First-principles data

Y2Ti2Si3 (C2/c) / r2SCAN meta-GGA / V/N: 18.9 Å3/atom
orthorhombic Ga$_{2}$TiS$_{5}$ (#51), NSP calculation / r2SCAN+rVV10 / V/N: 22.2 Å3/atom
monoclinic AgNbSiS$_{4}$ (#6) / r2SCAN+rVV10 / formation enthalpy: -0.83 eV atom⁻¹
monoclinic Ba$_{11}$Fe$_{6}$O$_{8}$(AsO$_{4}$)$_{8}$ (#12) / r2SCAN+U / magnetic moment: 0.00 μB per atom
monoclinic Fe$_{5}$B$_{12}$N$_{12}$S$_{5}$ (#12) / r2SCAN meta-GGA / calculated density: 2.83 g/cm^3 / energy relative to competing phases: 20 meV per atom / E$_{coh}$: 6.11 eV atom⁻¹
orthorhombic Co$_{7}$Pd$_{2}$B (#63) / r2SCAN meta-GGA / shear modulus μ: 80 GPa / Young's modulus: 212 GPa
RbF (Cmcm) / HSE06 hybrid DFT / calculated E$_{g}$: 8.01 eV [lab value: RbF (phase not stated): band gap = 10.3 eV (single crystal, direct)]
hexagonal divanadium pentoxide (V$_{2}$O$_{5}$) (#189) / GW (G0W0@r2SCAN) / calculated E$_{g}$: 1.06 eV [lab value: V2O5 (Pmmn): band gap = 2.1 eV]
tetragonal LiBe$_{4}$H$_{4}$(BH$_{4}$)$_{5}$ (#82), (121) facet / r2SCAN meta-GGA (remark: perhaps lowered by a distortion) / surface energy per unit area: 0.05 J/m2
trigonal MgBe$_{2}$P$_{2}$ (#164) / r2SCAN meta-GGA / shear modulus μ: 64 GPa / Young's modulus: 157 GPa
monoclinic NaOsSiO$_{5}$ (#15) / r2SCAN meta-GGA / highest magnetic moment on any atom: 1.11 μ_B / magnetization: 0.00 T / ferromagnetic stabilization energy relative to the lowest competing magnetic order: -222 meV per magnetic atom
rhombohedral Fe$_{8}$Al (#148), (3$\bar{1}$$\bar{2}$1) facet / r2SCAN meta-GGA / surface energy per unit area: 2.60 J/m2